Calculated properties

| Crystal | Symmetry | System | Functional | Electron effective mass [m0] |
|---|---|---|---|---|
| YGaN2 | P-4m2, #115 | -2% equibiaxial strain in (001) | PBEsol | 0.23 |